Calculated properties

formula & space group & system & expt. & theory & remark & electron band mass [m0] \\
\hline
ordered Ba$_{0.75}$Sr$_{0.25}$Te & Pm$\bar{3}$m, cubic & under uniaxial strain of -1% in the [110] direction & - & LDA & - & 0.29 \\
Ag$_{5}$F$_{13}$Ti$_{2}$ & C2/m, monoclinic & biaxial ε$_{∥}$ = +1%, (001) plane & - & PBE & doubtful & 3.34 \\
ordered Mg$_{0.5}$Zn$_{0.5}$Al$_{2}$O$_{4}$ & Cm, monoclinic & biaxial ε$_{∥}$ = -1.5%, (001) plane & - & r2SCAN & - & 0.38 \\
ordered Sc$_{0.5}$Al$_{0.5}$N & Cm, monoclinic & biaxial ε$_{∥}$ = -0.5%, (010) plane & - & r2SCAN & - & 1.15 \\
ordered Sn$_{0.75}$Ge$_{0.25}$O$_{2}$ & Immm, orthorhombic & biaxial ε$_{∥}$ = +0.5%, (100) plane & - & vdW-DF-C09 & - & 0.17 \\
ScTaCl8 & P2 & - & - & GLLB-SC & - & 3.25 \\
GeSc2Se2Te2 & I-4m2 & -3.6% biaxial strain in the (001) plane, other dimensions held & - & r2SCAN & doubtful: the gap is so narrow that the bands may be inverted & 0.42 \\
ordered Sn$_{0.5}$Ge$_{0.5}$Te & - & 2D sheet & - & revPBE & - & 0.12 \\
ordered Ga$_{0.4}$Al$_{0.6}$P$_{0.8}$As$_{0.2}$ & R3m, rhombohedral & - & - & LDA & - & 0.33 \\
Li2PtF6 & P42/mnm & +3% biaxial strain in the (001) plane & - & PW91 & doubtful & 2.45 \\
14H-CSi & P3m1, trigonal & biaxial ε$_{∥}$ = -2.4%, (0001) plane & unstrained CSi (alpha, wurtzite, P63mc): electron mass 0.6 m_e (300 K) & PBE & - & 0.50 \\
ordered Mg$_{0.4}$Zn$_{0.6}$O & Cm, monoclinic & - & - & PBEsol & - & 0.24 \\
Cs2O & R-3m & +1.5% shear strain between [0001] and [1-100] & - & revPBE+D3(BJ) & doubtful: it relaxed to a cell whose proportions differ from the given one's by over 8% & 0.37 \\
MoO$_{6}$Te & Cmmm, orthorhombic & - & - & r2SCAN & - & 0.40 \\
Ge2SeTe & Pmn21 & +2.25% shear strain between [001] and [010] & - & rev-vdW-DF2 & doubtful: the gap is so narrow that the bands may be inverted & 0.29 \\
LaSnAlTiO6 & F-43m & -2.4% uniaxial strain along [001] & - & PBEsol & - & 1.34 \\
InGaAl5As7 & Cm & +2% uniaxial strain along [010], other dimensions held & - & vdW-DF-C09 & - & 0.07 \\
delta-B$_{2}$H$_{8}$Mg & - & +1% biaxial strain parallel to (100), zero out-of-plane strain & - & r2SCAN+D4 & - & 0.60 \\
LiMg6InO8 & P4/mmm & on the lattice of LiMg6GaO8 & - & PBE & - & 0.41 \\
AlGa$_{2}$P$_{3}$ & I$\bar{4}$m2, tetragonal & - & - & PBEsol & doubtful & 0.36 \\
Cd4Pb2S3Se3 & P3m1 & - & - & revTPSS & - & 0.33 \\
MgZnO2 & P4/mmm & +2% uniaxial strain along [100], other dimensions held & - & PBE & - & 0.25 \\
Ca$_{4}$O$_{6}$Pd & R$\bar{3}$c, rhombohedral & - & - & LAK & - & 1.75 \\
C$_{3}$Si & Imm2, orthorhombic & under uniaxial strain of +3% in the [100] direction & - & PBEsol & doubtful & 0.46 \\